Simulation summary

According to HSE06 on r2SCAN geometries, an O atom (bonded to 2 In and 1 Ga at 1.81 to 2.12 Å) in amorphous InGaO_x (In/Ga = 2/1) (defect-free quenched configuration #7) (remark: such values missed their lab check; a learned potential made the glass) has a ¹⁷O C_Q of 5.66 MHz.
According to HSE06 on r2SCAN geometries, an O atom (bonded to 2 In and 1 Ga at 1.86 to 2.23 Å) in amorphous In-Ga-Zn oxide (In:Ga:Zn = 1:4:1) (defect-free, quenched sample 4) (remark: such values missed their lab check; a learned potential made the glass) has a ¹⁷O C_Q of 5.07 MHz.
At the r²SCAN level, an O atom (bonded to 1 In, 1 Ga and 1 Zn; 3.40 Å from the defect) at an O vacancy holding two H (charge +2; as one H on metal and a hydroxyl; the missing O was bonded to 1 In, 1 Ga and 1 Zn; nearest metals Zn at 1.9 Å, Ga at 1.9 Å, In at 2.3 Å, Ga at 3.3 Å and In at 3.7 Å) in non-crystalline In–Ga–Zn oxide with [In]:[Ga]:[Zn] = 3:2:1 (remark: such values missed their lab check; a learned potential made the glass) shows a ¹⁷O C_Q of 4.95 MHz and an EFG asymmetry parameter η of 0.70.
According to HSE06 on r2SCAN geometries, an O atom (bonded to 4 In; 3.73 Å from the defect) at an O vacancy holding one H (charge -1; as H on metal; the missing O was bonded to 1 In, 1 Ga and 2 Zn; nearest metals Zn at 1.6 Å, Ga at 1.7 Å, Zn at 2.0 Å, In at 2.6 Å and Zn at 3.2 Å) in non-crystalline In–Ga–Zn oxide with [In]:[Ga]:[Zn] = 4:2:3 (remark: such values missed their lab check; a learned potential made the glass; it may ionize in a larger cell; metals trap two of the electrons, and in HSE06 such forms are almost never as stable as charge +1) has a ¹⁷O C_Q of 2.36 MHz.